First-principles data

We ran HSE06-D3(BJ)//r2SCAN+rVV10 with a ωB97M-V cluster correction on the etch step (*O)3Si(NH2) + HF(g) + H2O(g) → (*O)3SiF + H2O(g) + NH3(g) (HF replacing NH2, with H2O as the proton's relay) on NH<sub>2</sub>-terminated α-cristobalite SiO<sub>2</sub>(101) at 4.9 NH<sub>2</sub> nm⁻² (cell area 1.63 nm²) (remark: r2SCAN+rVV10 missed its lab check on barriers; the surface is metastable, as it has a lower form) and found that its E<sub>a</sub> (from the adsorbed state) is 0.84 eV, its transition-state energy relative to the separated reactants is -0.37 eV, its reverse activation barrier with respect to the adsorbed final state is 1.11 eV and its largest forward energy span between any two states of the reaction profile, including desorption is 0.84 eV.
We ran rev-vdW-DF2//r2SCAN+rVV10 on the etch step (*Ge)(*GeF)2GeF + H2O(g) → (*Ge)(*GeF)GeF(OH) + *GeHF (H2O breaking the Ge-Ge chain bond) on Ge(110) surface with each topmost Ge atom bonded to one F atom (cell area 1.36 nm²) (remark: r2SCAN+rVV10 missed its lab check on barriers) and found that its E<sub>a</sub> (from the adsorbed state) is 1.63 eV, its transition-state energy relative to the separated reactants is 1.08 eV and its reverse barrier height is 0.64 eV.